Simulation summary

1. triclinic Rb2Ni3Ge5O14 (P-1): PBE+U total magnetic moment per atom 0.25 μB per atom
2. tetragonal YAlO3 (yttrium orthoaluminate) (I4/mcm): MS2 CBM effective mass 0.64 m₀
3. tetragonal WMoRuO9 (P4mm), under biaxial strain of -1% in the (110) plane: PET-OMat-S (machine-learned potential) E_strain 3.326 meV per atom, average in-plane normal stress (+ tensile, − compressive) -3.881 GPa
4. monoclinic ZrNb2MoN4 (Cm), under biaxial strain of +1% in the (100) plane: PET-OMat-S (machine-learned potential) volume 11.3 Å^3/atom